Simulation summary

ωB97X-D3(BJ) gives the gas-phase protolysis WOCl4 + (CH3)2NNH2 → WO(CH3N(CH3)NH)Cl3 + HCl a W-N distance (new bond in the first product) of 1.96 Å, a W-N Mayer bond order (new bond in the first product) of 1.48, a Hirshfeld charge on the W in the first product of 0.64 e, a H-Cl distance (new bond in the second product) of 1.28 Å and a H-Cl Mayer bond order (new bond in the second product) of 0.99.
ωB97X-D3(BJ) predicts that gaseous W(N2)⁻ (quartet, anion of: (dinitrogen)tungsten) (remark: a ground state's spin is unsure) has a W-N distance (center to ligand) of 1.919 Å.
ωB97X-D3(BJ) predicts that the gas-phase formation of WO₂(NH₂NH)Cl and HCl from WO₂Cl₂ and N₂H₄ by protonolysis has a W-N distance (new bond in the first product) of 1.94 Å, a W-N Mayer bond order (new bond in the first product) of 1.28, a Hirshfeld charge on the W in the first product of 0.74 e, a H-Cl distance (new bond in the second product) of 1.28 Å and a H-Cl Mayer bond order (new bond in the second product) of 0.99.
ωB97X-D3(BJ) predicts that gaseous W(NH2)3⁺ (triplet, cation of: triamidotungsten) (remark: a ground state's spin is unsure) has a W-N distance (center to ligand) of 1.901 Å, a smallest N-W-N angle of 112 degrees and a largest N-W-N angle of 128 degrees.
ωB97X-D3(BJ) gives gaseous W(NH2)2 (name: diamidotungsten) (remark: a ground state's spin is unsure) a W-N distance (center to ligand) of 1.977 Å and a N-W-N angle of 143 degrees.